Calculated properties

Q: What does r2SCAN give for a (100)-oriented surface of magnesium cadmium sulfide (MgCd2S3) [Pmn2_1] (t_film = 4.1 Å)?
A: The surface energy per unit area is 0.45 J/m^2.

Task: estimate the PBEsol result for a (010)-oriented ordered Ga0.5Al0.5N surface [Cm] (t_film = 4.7 Å).
Answer: electron affinity χ 3.88 eV